Simulation summary

DFT (PBEsol) gives substitutional Si on the Hf site in the W(110)/m-HfO2(010)/W(110) metal–insulator–metal stack (2.8 Å from the electrode's outer plane at interface 1, at a site bonded to 5 O, 9.4×10¹³ per cm²) (remark: one site in one model; includes another atom's leaving its site) a Bader charge transfer from defect to electrode, in electrons gained by the electrode of -0.60 and an atoms-in-molecules (AIM) net charge on the silicon atom of 2.20 e.

r2SCAN meta-GGA gives interstitial F in a stack of orthorhombic Hf0.5Zr0.5O2 between TiN(111) electrodes with 5.6 more O per nm² (2.1 Å from the outermost electrode layer at interface 2, areal density 6.3×10¹³ cm⁻²) (remark: one site in one model) a Bader charge transfer from defect to electrode, in electrons gained by the electrode of -0.30, a F–Ti bond length, the shortest bond of the F atom of 2.12 Å and an atoms-in-molecules (AIM) net charge on the fluorine atom of -0.79 e.